Computed values

orthorhombic PtGeP₂ (space group Pbcn, #60)
functional: r2SCANh
theoretical smallest direct gap: 0.95 eV
theoretical electronic band gap Eg with SOC included: 0.88 eV
crystal density: 8.10 g/cm^3
energy above the lowest-energy combination of other phases: 127 meV per atom

tetragonal BeSiS₃ (space group I-42d, #122)
functional: r2SCAN meta-GGA
E_form: -0.89 eV atom⁻¹

Cs4ZnSnBi2Te2 (space group Pccm)
functional: HSE06 hybrid DFT
net magnetic moment μ: 0.00 μB/atom

tetragonal LaIrSi₃ (space group I4mm, #107)
functional: r2SCAN meta-GGA
E_form: -0.89 eV atom⁻¹

tetragonal ZrNbTe (space group P4/nmm, #129)
functional: r2SCAN+D4
crystal density: 7.29 g/cm^3
energy above the lowest-energy combination of other phases: 117 meV per atom
Fermi-level density of states: 0.85 per eV per atom

ZrSiO4 (space group I41/amd)
functional: r2SCAN with the gap of HSE06, with independent particles
imaginary part of the film's refractive index at 193 nm: 0.00
film RI at 193 nm: 2.38

orthorhombic Mg₂SnGeN₄ (space group Pmn2₁, #31)
functional: DD-r2SCANH with spin-orbit coupling
offset of the lowest direct gap above the band gap computed with DD-r²SCANH: 0.00 eV

(02-21) trigonal Pt₂TiO₆ surface (space group P321, #150)
functional: r2SCAN+U
remark: may be polar
E_surf: 1.76 J/m^2

rhombohedral AlSi₄C₄N (space group R3m, #160)
functional: r2SCAN meta-GGA
E_form: -0.54 eV atom⁻¹

cubic Au₃Ge₅P₆ (space group I-43m, #217), temperature: 900, bands: hse06, carriers: electrons, doping: 19
functional: r2SCAN's bands fitted to HSE06's (with spin-orbit coupling)
Eg of the adopted band structure in HSE06 with spin-orbit interaction: 0.80 eV

(001) orthorhombic La₄RuN₅ surface (space group Immm, #71)
functional: r2SCAN+rVV10
E_surf: 0.82 J/m^2

trigonal ZnPdO₃ (space group P-31c, #163)
functional: r2SCAN+rVV10
net magnetic moment μ: 0.00 μB/atom

trigonal PbRe₂O₈ (space group P-3m1, #164)
functional: HSE06 hybrid DFT
theoretical VBM–CBM gap: 5.07 eV

(101) orthorhombic LiCrO₂ surface (space group Pnma, #62)
functional: r2SCAN+rVV10
E_surf: 1.40 J/m^2

monoclinic CuAgAsP₃ (space group P2₁/c, #14)
functional: Boltzmann equation in r2SCAN+rVV10
r2SCAN BTE mode-averaged phonon linewidth normalized by frequency at room temperature: 9.20 %

tetragonal CuGa₂Al₂ (space group I4/mmm, #139), spin-orbit: if heavy
functional: linear response in r2SCAN
electron-phonon mass enhancement parameter λ: 0.54